Simulation summary

RPBE ΔSCF on r2SCAN+rVV10 geometries run on Mo(110) surface with a 1/2 ML (2×1) oxygen overlayer in threefold sites, surface Mo atom (bonded to O and 10 Mo, and to O of the adsorbate; 1.1 Å below the adsorbate-free surface's top heavy atom; one of 2 alike) beside intact adsorbed Si(OEt)4, coverage 0.89 per nm² (remark: its lab check passed, but had no case like this; at best metastable, as a reacted form is lower) finished: BE(Mo 3d5/2) relative to the Fermi edge with single-line experimental calibration = 228.06 eV, Mo 3d5/2 binding energy shift relative to the substrate peak = 0.16 eV